Q: What does PBE+D3(BJ) give for tetragonal As2OSe2 (P4/nmm)?
A: The formation energy is -0.28 eV/atom.

Task: estimate the PBE result for beta-MoGe2 (I4/mmm) (+1% biaxial strain in the (001) plane).
Answer: density of states within about 0.2 eV of the Fermi level 0.242 states/eV per atom, mean Fermi velocity 3.755 10⁵ m/s, energy relative to the unstrained cell 3.283 meV/atom and mean in-plane stress, positive in tension 3.519 GPa